Calculated properties

Q: What does r2SCAN on r2SCAN+rVV10 geometries give for γ-InSe (R3m) with Br on 3.12% of the Se sites (5.3×10²⁰ cm⁻³) (bulk layered crystal, periodic array of neutral dopants, site beside 3 In (in its layer's upper half, along z), at the undoped r2SCAN+rVV10 lattice, site symmetry 3m, no spin-orbit coupling) (remark: the same calculation in HSE06 missed its lab check; another form is close in energy, and other methods may prefer it; the sampled k-points may miss some valleys)?
A: The electron optical mass is 0.357 m_e and the unscreened plasma energy ħω_p is 1.43 eV.

Q: What does LAK on r2SCAN+rVV10 geometries give for Cl-doped HfS$_2$ (P3̅m1), 2.08% Cl_S, 6.2×10²⁰ cm⁻³ (bulk layered host at its undoped r2SCAN+rVV10 lattice constants, regularly spaced neutral dopants, without spin-orbit effects) (remark: the same calculation in HSE06 missed its lab check)?
A: The electron optical mass is 0.762 m_e and the unscreened plasma energy ħω_p is 1.06 eV.

Task: estimate the TASK on r2SCAN geometries result for MgZnO$_2$ (Pmc2₁) with Si replacing 3.12% of the Mg atoms, a dopant density of 6.6×10²⁰ cm⁻³ (long-range-ordered alloy, regularly spaced neutral dopants, constrained to the pristine r2SCAN cell, no SO coupling) (remark: the same calculation in HSE06 missed its lab check).
Answer: electron optical mass 0.511 m_e and unscreened plasma energy ħω_p 1.89 eV